1. RuZrLiP [No. 216]: vdW-DF-cx heat of formation -0.66 eV per atom
2. Au2Si [Fm-3m]: DFT-PBEsol heat of formation -0.04 eV per atom
3. Pt₂Mo₂Se₇Te [No. 156]: rVV10 heat of formation -0.26 eV per atom
4. ScV3B8 [P6/mmm]: DFT-r2SCAN heat of formation -0.83 eV per atom
5. AlTaZrC [No. 8]: DFT-HSE06 heat of formation -0.71 eV per atom
6. Ni₂CoIrSi₂ [No. 99]: DFT-HSE06 heat of formation -0.52 eV per atom
7. PtLaTe [No. 187]: PET-OMat-S (machine-learned potential) heat of formation -1.16 eV per atom
8. AgYSeS [No. 156]: r2SCAN+SOC heat of formation -1.50 eV per atom
9. TaSn₂S₃Te₃ [No. 156]: optB88-vdW heat of formation -0.36 eV per atom
10. CuCrSe₄ [No. 10]: GAM heat of formation -0.05 eV per atom
11. CuMo [No. 51]: WC (remark: doubtful: it includes the strain energy of another functional's geometry) heat of formation 0.23 eV per atom
12. AuAg₂LiNa₂C₆ [No. 5]: vdW-DF2 heat of formation -0.01 eV per atom
13. Ti5Pb [Cmmm]: GAM heat of formation 0.04 eV per atom
14. TaKAs₂ [No. 122]: vdW-DF2 heat of formation -0.36 eV per atom
15. LiBSe₂ [No. 122]: SOGGA11 heat of formation -0.47 eV per atom
16. ZnCdMg₂SeS₃ [No. 6]: OFR2 heat of formation -1.10 eV per atom
17. BiMg₃I₃ [No. 6]: DFT-HSE06 heat of formation -0.87 eV per atom
18. BiLaRb₂Te₄ [No. 10]: r2SCAN+D4 heat of formation -1.22 eV per atom
19. D019 WIr3 [P63/mmc]: r2SCAN-L heat of formation -0.33 eV per atom
20. ZnCdMgO₃ [No. 8]: r2SCAN+D3(BJ) heat of formation -1.89 eV per atom
21. BaSc2HfO6 [R3]: DFT (LDA) (remark: doubtful: it includes the strain energy of another functional's geometry) heat of formation -3.74 eV per atom
22. Mg3NSb [Pm-3m]: DFT-r2SCAN heat of formation -0.77 eV per atom
23. SnGe₂ [No. 141]: optPBE-vdW heat of formation 0.04 eV per atom
24. Sn4SeS3 [Cm]: r2SCAN+rVV10 heat of formation -0.53 eV per atom